crystal, space group, case, theory, remark, result
ScAuIn5, P4/mmm, "Al_In (11-fold site), 1 in 20", SG4, -, electronic DOS in a window of about ±0.4 eV centered on the Fermi energy 0.457 states/eV per atom
BaCu4P2, R-3m, "Cd_Cu (6-fold site), 1 in 16", r2SCAN, -, lattice constant a 4.109 angstrom; length of lattice vector c 24.53 angstrom; average of the 6 shortest interatomic distances from the doping site 2.685 angstrom; relative change in mean atomic volume 2.860 %
UBi2, P4/nmm, "(100) surface, 11.0 Å film", LDA, not the ground state, electronic DOS in a window of about ±0.2 eV centered on the Fermi energy 3.454 states/eV per atom; near-E_F spin polarization 84.96 %; maximum local spin moment 2.210 μ_B
CsLi2Br3, P-4m2, "I substituting for Br (4-fold site), 1 in 24", PET-OMat-S (machine-learned potential), -, energy of substitution 0.73 eV
InAl2P2Sb, I-4m2, -, mBEEF, -, heat of formation -0.41 eV atom⁻¹
Ti6ZnBi, P-6m2, -, r2SCAN+SOC, "doubtful: the average over energy may be far from the value at the Fermi level itself, and can even change the other way", electronic DOS in a window of about ±0.4 eV centered on the Fermi energy 1.096 states/eV per atom
Sc6ZrSe8, I4/mmm, "V_Se[0] (6-fold site), 30-atom cell, from the pure elements", optPBE-vdW, doubtful, E_f 3.75 eV
Zr3AlC, Cmcm, "Na substituting for Zr (15-fold site), 1 in 18", PBEsol, -, energy of substitution 3.26 eV
MnCr2WO8, Cmmm, "(010) face, 9.6 Å film", WC, not the ground state, net magnetization 0.75 μB per atom
CaAuAgIn, F-43m, "Ag_In[0], 32-atom cell", optPBE-vdW, -, electronic DOS in a window of about ±0.4 eV centered on the Fermi energy 0.388 states/eV per atom
MgCd2HgS4, I-42m, "P_S, 1 in 16", HSE06, doubtful, total spin moment per cell 1 μ_B; maximum local spin moment 0.389 μ_B
KNaAg2I4, I222, -, HSE06, -, median optical transition energy E_med 7.303 eV
FeIr8, I4/mmm, "(100) surface, 8.1 Å film", r2SCAN, doubtful, E_surf 3.09 J m-2
MnGaGe, I4/mmm, -, PBEsol+DMFT, -, largest persistent d-electron local moment in the paramagnet 1.797 μ_B; largest instantaneous d-shell moment m_inst 2.508 μ_B
Nb3S4, P63/m, "Mo_Nb, 1 in 12", HSE06, -, energy of substitution 0.89 eV
KInF3, R-3, -, vdW-DF, -, V/N 20.2 Å^3/atom